With r2SCAN, we obtain for Ru₂Cu₄Si [No. 166] a net magnetization of 0.1 μB per atom.
Calculations on Sr4FeCu2ZnGe4 [P3m1] with r2SCAN yield a net magnetization of 0.0 μB per atom.
With r2SCAN+rVV10, we obtain for CuAlSnF₇ [No. 129] a net magnetization of 0.0 μB per atom.
Calculations on stannite Ag₂ZnSnS₄ with r2SCAN yield a net magnetization of 0.0 μB per atom.